Calculations on tetragonal LaZrGe (P4/nmm) with SCAN+rVV10 yield a near-Fermi-level density of states (DOS, window half-width ≈ 0.4 eV) of 1.146 states/eV per atom.

With r2SCAN, we obtain for the (110) tetragonal Y$_{3}$Ru$_{2}$Au surface (P4/mmm) (thickness t = 12.0 Å) a mean nearest-neighbour distance of 2.889 angstrom, a film thickness measured between the outermost atomic centers of 9.828 angstrom and a min. internuclear distance of 2.742 angstrom.

With HSE06+D3(BJ), we obtain for a sheet of rhombohedral Po$_{3}$Bi$_{2}$ (R$\bar{3}$m) (1 ML) a theoretical bandgap of 0.84 eV.

With r2SCAN+rVV10, we obtain for a Ca$_{\mathrm{W}}$ center in monoclinic barium tungsten oxide (BaWO$_{4}$) (C2/c) (1 of 4 replaced) a theoretical energy gap between occupied and unoccupied states of 1.381 eV.

With HISS, we obtain for the (010) orthorhombic Ba$_{2}$TiS$_{3}$Se surface (Immm) (thickness t = 7.3 Å) an IP of 4.99 eV.

With r2SCAN, we obtain for cubic V$_{2}$MnNi$_{3}$Ga$_{2}$ (Pn$\bar{3}$m) a V/N of 11.8 A^3/atom.

With HSEsol, we obtain for the (110) surface plane of monoclinic gadolinium digermanate (Gd$_{2}$Ge$_{2}$O$_{7}$) (C2/m) (thickness t = 11.1 Å) a largest local magnetic moment (spin contribution) of 6.924 μ_B.

Calculations on the (111) surface of L12 Pt3In (Pm-3m) (4.6 Å film) with r2SCAN yield a surface energy of 1.49 J/m2.

With r2SCAN+rVV10, we obtain for a neutral O$_{\mathrm{i}}$ center in rhombohedral YScO$_{2}$ (R$\bar{3}$m) (28-atom cell, chemical potentials of the pure elements) an E$_{form}$ of -6.43 eV.

Calculations on a Ga$_{\mathrm{Sn}}$ center in hexagonal Zr$_{5}$AgSn$_{3}$ (P6$_{3}$/mcm) (with 16.7% gallium) with r2SCAN yield a cell parameter a of 8.683 angstrom, a length of lattice vector c of 5.907 angstrom, an average nearest-neighbor distance at the 9-coordinate dopant site of 2.992 angstrom and a ΔV/V (per-atom volumes) of -1.407 %.

Calculations on rhombohedral CsKO$_{8}$Cl$_{2}$ (R$\bar{3}$m) with PBEsol yield a bulk modulus K of 15 GPa.

With r2SCAN+D3(BJ)-ATM, we obtain for the (100) tetragonal ordered ZrIn$_{0.5}$Al$_{0.5}$ surface (I$\bar{4}$m2) (thickness t = 10.4 Å) a surface energy of 1.86 J/m2.

With r2SCAN, we obtain for a neutral C$_{\mathrm{i}}$ center in tetragonal ScPd$_{5}$Te (P4/mmm) (28-atom cell, chemical potentials of the pure elements) an E$_{form}$ of 2.89 eV.

Calculations on a neutral V$_{\mathrm{Mo}}$ center (site 1 of 7) in orthorhombic ordered W$_{0.0625}$Mo$_{0.9375}$ (Cmmm) (supercell size: 32 atoms) with r2SCAN yield a near-Fermi-level density of states (DOS, window half-width ≈ 0.4 eV) of 0.617 states/eV per atom.

With r2SCAN+rVV10, we obtain for a Fe$_{\mathrm{Zn}}$ center in wurtzstannite copper zinc silicon selenide (1 of 4 replaced) (remark: doubtful: it includes the strain energy of another functional's geometry) a substitutional energy of 1.00 eV.

With HSE06, we obtain for Si substituting for P (site 5 of 5) in Al6P5Sb (P3m1) (1 in 15) a substitutional energy of 2.04 eV.

Calculations on an Ag$_{\mathrm{Ru}}$ center in tetragonal RuAl$_{2}$ (I4/mmm) (1 of 16 replaced) with TM yield a theoretical energy gap between occupied and unoccupied states of 0.000 eV.

With PBEsol, we obtain for a neutral V$_{\mathrm{As}}$ center (site 2 of 5) in triclinic In$_{6}$Ga$_{2}$P$_{3}$As$_{5}$ (P1) (supercell size: 32 atoms) (remark: doubtful) a cell spin magnetic moment of 0.206 μ_B and a largest local magnetic moment (spin contribution) of 0.021 μ_B.

Calculations on a Sc$_{\mathrm{Ir}}$ center in B2 IrAl (1 of 16 replaced) with PBEsol yield a substitutional energy of 1.76 eV.

With HSE06, we obtain for orthorhombic Cd$_{3}$HgSe$_{3}$S (Amm2) an orientationally averaged effective hole mass (harmonic average) of 0.229 m0 and a mixing energy relative to Cd$_{3}$HgS$_{4}$ and Cd$_{3}$HgSe$_{4}$ in the Amm2 structure of 9.472 meV atom⁻¹.

With TASK, we obtain for Na substituting for Mg in LiNbO3-type MgTiO3 (R3c) (1 in 8) a cell spin magnetic moment of 1 μ_B and a largest local magnetic moment (spin contribution) of 0.127 μ_B.

Calculations on orthorhombic InAlBP$_{3}$ (Imm2) with HSE06 yield a theoretical smallest direct gap of 1.211 eV.

With r2SCAN+D3(BJ)-ATM, we obtain for a neutral Ti$_{\mathrm{i}}$ center in orthorhombic Ti$_{3}$GaC (Cmmm) (supercell size: 30 atoms) (remark: doubtful: the average over energy may be far from the value at the Fermi level itself, and can even change the other way) a near-Fermi-level density of states (DOS, window half-width ≈ 0.4 eV) of 0.631 states/eV per atom.

Calculations on the (110) cubic WRu$_{2}$Zn surface (Fm$\bar{3}$m) (thickness t = 4.3 Å) with BLYP (remark: doubtful: it includes the strain energy of another functional's geometry) yield a surface energy of 1.74 J/m2.